## MoSSe [#58], nanosheet, 2 layers thick
HISS+SOC results
calculated E_g (direct): 2.037 eV
hole eff. mass (directional harmonic avg.): 1.256 m₀

## MnZn2WO6 [R3], neutral Mn-on-Zn antisite (6-fold site), 40-atom cell
GGA-PBEsol results
remark: not the ground state
total spin moment per cell: 25 Bohr magnetons
highest spin magnetic moment among all atomic sites: 4.035 Bohr magnetons

## Zr4Ti3N7 [#2]
optB88-vdW results
D(E) averaged from about 0.4 eV below to about 0.4 eV above E_F: 0.388 states/eV per atom

## (100)-oriented CsNaPo surface [#129], d_slab = 10.7 Å
TASK results
IP: 3.48 eV

## (10-10)-oriented ThPtAl surface [#189], d_slab = 6.2 Å
r2SCAN+SOC results
D(E) averaged from about 0.2 eV below to about 0.2 eV above E_F: 0.915 states/eV per atom

## SrPtAl6 [#123], H_i^{×} defect, supercell size: 32 atoms, reference: pure elements
rVV10 results
remark: doubtful: it includes the strain energy of another functional's geometry
formation enthalpy: 0.59 eV

## BeZnTe2 [#31]
vdW-DF2 results
mean atomic volume: 27.9 Å³ per atom

## (100)-oriented SrPtGa3 surface [#63], d_slab = 9.4 Å
rev-vdW-DF2 results
remark: doubtful
D(E) averaged from about 0.2 eV below to about 0.2 eV above E_F: 0.390 states/eV per atom